compound & space group & functional & result \\
\hline
monoclinic NaCuP$_2$O$_7$ & Cc & r2SCAN & electron mass (along c) 2.1 m_e; electron mass (along b) 8.8 m_e; electron mass (normal to the bc plane) 19 m_e \\
YAuSi3 & P2/m & r2SCAN & nearest neighbours (Si–Si) 2.34 Å; nearest neighbours (Au–Si) 2.42 Å; nearest neighbours (Y–Si) 2.96 Å \\
BaYMnS4 & P-1 & r2SCAN & elastic constant (C44) 27.5 GPa; elastic constant (C55) 19.6 GPa; elastic constant (C66) 14.3 GPa; elastic constant (C14) 1.8 GPa; elastic constant (C15) 1.1 GPa; elastic constant (C16) -9.8 GPa \\
Sc6PdSi2 & P-62m & r2SCAN & unscreened plasma energy of free electrons 2.05 eV; least unscreened plasma energy over polarisations 1.15 eV; lowest plasmon 14.26 eV; sunlight absorbed by an opaque piece 49 %; daylight through a 10 nm film 32 %; width of hyperbolic range 0.00 eV \\
triclinic C$_{22}$H$_{36}$N$_2$O$_8$S$_2$ & P-1 & r2SCAN+rVV10 shifted to the HSE06 gap & onset of direct absorption at 1 per μm 3.97 eV; calculated onset above band gap 0.00 eV; onset of direct absorption at 10 per μm 3.99 eV; direct absorption at 589 nm 0.00 per μm; efficiency of an ideal solar cell 0.5 μm thick by direct absorption 0.0 % \\
Li2ThSb2 & P-3m1 & r2SCAN+rVV10 & band centre from the valence band top (filled shells, Sb 5p) -1.63 eV \\
ScCr6GaGe5 & Pm & r2SCAN & electrons per atom (filled shells, Sc 3d) 1.9; band centre from the Fermi level (filled shells, Sc 3d) -2.26 eV; electrons per atom (filled shells, Cr 3d) 5.1; band centre from the Fermi level (filled shells, Cr 3d) -2.28 eV; electrons per atom (filled shells, Ga 4s) 1.2; band centre from the Fermi level (filled shells, Ga 4s) -6.40 eV \\
trigonal Ti$_3$Se$_2$S$_4$ & P3m1 & r2SCAN+rVV10 & formation energy -1.45 eV per atom \\